HSEsol gives a P_{S} center (site 3 of 5) in a sheet of Mo3S5Te (substitution level 1/15) a calculated largest spacing between adjacent energy levels near the Fermi level of 1.214 eV, a calculated E_gap (HOMO-LUMO) of 0.673 eV, a M_tot per cell of 1 Bohr magnetons and a maximum spin magnetic moment on a single atom of 0.139 Bohr magnetons. r2SCAN gives the tantalum molybdenum boride TaMoB in #63 a ΔHf of -0.6 eV per atom. r2SCAN gives a (110)-oriented surface of Heusler UNi2In (t_film = 4.5 Å) (remark: doubtful) a work function Φ of 2.9 eV. rVV10 predicts that a sheet of ScClI2 in #12 (1-layer) has an EA of 4.3 eV. SG4 predicts that Mg9Zr3Zn2Cu22 intermetallic in #157 (two solute atoms far from each other) (remark: doubtful: it includes the strain energy of another functional's geometry) has a defect–defect interaction energy (negative if attractive) of 0.000 eV. PBEsol gives a (101)-oriented surface of Pt2AgZn2 intermetallic in #127 (t_film = 10.5 Å) a surface energy γ of 1.7 J/m². WC predicts that Au4Ag5In intermetallic in #12 (remark: doubtful) has a density of states within about 0.2 eV of the Fermi energy of 0.246 states/eV per atom. HSE06 predicts that a (11-20)-oriented surface of francium rhodium fluoride FrRhF6 in #148 (t_film = 4.0 Å) has a surface energy γ of 0.1 J/m². HSE06 predicts that an Ir_{Os} center in OsHCl6 in #12 (substitution level 1/4) has a calculated E_gap (HOMO-LUMO) of 0.818 eV, a M_tot per cell of 1 Bohr magnetons and a maximum spin magnetic moment on a single atom of 1.796 Bohr magnetons. PBEsol predicts that a Ba_{Sr} center in strontium lanthanum silicide SrLaSi4 in #119 (substitution level 1/9) has a substitutional energy of 0.2 eV. HSE06+D3(BJ) predicts that Sb substituting for Se (site 2 of 3) in Sn2GeS3Se3 in P3m1 (1 in 12) has a calculated E_gap (HOMO-LUMO) of 0.000 eV. HSE06 gives a (100) film of MgHfZn intermetallic (thickness of about 8 Å, with substitution of the outermost Mg by In) (remark: doubtful: this k-mesh is coarse for a metal) a work function Φ of 4.0 eV. r2SCAN gives a (100)-oriented surface of Sr2Ag2Ga intermetallic in #15 (t_film = 20.0 Å) a work function Φ of 2.3 eV. HSE06 gives a neutral Hf interstitial in MgHfPt2Bi2 in Fdd2 (24-atom cell) a calculated E_gap (HOMO-LUMO) of 0.000 eV. PBEsol gives a (010)-oriented surface of Ba2GeO2Te2 in #11 (t_film = 9.6 Å) an EA of 3.6 eV. EAM (force field) gives a (110)-oriented surface of Mg2AuAg intermetallic in #225 (t_film = 4.6 Å) a surface energy γ of 0.5 J/m². rev-vdW-DF2 predicts that the (100) surface of Pb4SnSSe4 in C2/m (12.3 Å film) (remark: doubtful: it includes the strain energy of another functional's geometry) has a surface energy γ of 0.5 J/m². HISS gives a (101)-oriented surface of chromium cobalt boride Cr2CoB2 in #127 (t_film = 7.8 Å) (remark: doubtful) a calculated VBM–CBM gap of 0.3 eV. MACE-MPA-0 (machine-learned potential) gives a V_{Al}^0 center in Zn3Al intermetallic in #123 (Al-rich case, periodic cell with 32 atoms) a defect formation energy of 0.2 eV. r2SCAN gives Ti2CuAlPt intermetallic in #38 a density of states within about 0.4 eV of the Fermi energy of 0.906 states/eV per atom. HSE06 predicts that the copper platinum antimonide CuPtSb in #216 has a density of states within about 0.2 eV of the Fermi energy of 0.365 states/eV per atom and an avg. Fermi velocity vF of 11.22 10⁵ m/s. PBEsol gives a Hf_{Ti} center (site 3 of 3) in chromium titanium tantalum carbide CrTi3TaC5 in #160 (substitution level 1/12) (remark: doubtful: the cells may differ in a second way, such as a distortion that only some of them made, so their differences needn't come from the stated change) a density of states within about 0.4 eV of the Fermi energy of 0.324 states/eV per atom, a M_tot per cell of 0.000 Bohr magnetons and a maximum spin magnetic moment on a single atom of 0.000 Bohr magnetons. PBEsol predicts that ordered Hf0.5Zr0.5Ir2Zn in #123 (remark: doubtful) has a density of states within about 0.4 eV of the Fermi energy of 0.198 states/eV per atom. LDA predicts that a sheet of cobalt nickel oxide Co3NiO8 in #166 (1-layer) has a work function Φ of 7.9 eV.